Simulation summary

Task: estimate the r²SCAN+rVV10 result for NbSe (niobium monoselenide) [P2_1/m, No. 11].
Answer: theoretical density 6.71 g/cc, ΔE vs. competing phases 30 meV atom⁻¹, crystal binding energy relative to isolated atoms 5.62 eV per atom and density of states at the Fermi energy 0.46 per eV per atom